HfZrO₄ (HZO) in Pc, #7, Mg-on-Hf substitution paired with a W-on-Hf substitution, polar orthorhombic phase, Hf and Zr in alternate (001) planes, charge -1, spin 1/2, about C1 symmetry, nucleus: W with 7 O at 1.92 to 2.27 Å, part of the defect and with the most spin by HSE (remark: transition-metal guests' couplings missed their lab check; much of the isotropic part may be the PAW potential's error; the PAW potential made test molecules' isotropic parts too large; the orbital term is left out, and may be large; the isotropic part lacks core polarization; in a test radical the isotropic part was over 25% off the all-electron value) → principal ¹⁸³W hyperfine coupling constant (smallest in magnitude) -133 MHz, ¹⁸³W A-tensor principal component with the second-largest absolute value -152 MHz, tungsten-183 hyperfine interaction tensor eigenvalue of greatest magnitude -250 MHz
monoclinic HfO2 in P21/c, Al on Hf's site next to W on Hf's site, charge -2, spin 3/2, about C1 symmetry, nucleus: W with 6 O at 2.02 to 2.23 Å, part of the defect and with the most spin by HSE (remark: transition-metal guests' couplings missed their lab check; much of the isotropic part may be the PAW potential's error; the PAW potential made test molecules' isotropic parts too large; the orbital term is left out, and may be large; the isotropic part lacks core polarization; in a test radical the isotropic part was over 25% off the all-electron value) → principal ¹⁸³W hyperfine coupling constant (smallest in magnitude) -164 MHz, ¹⁸³W A-tensor principal component with the second-largest absolute value -168 MHz, tungsten-183 hyperfine interaction tensor eigenvalue of greatest magnitude -170 MHz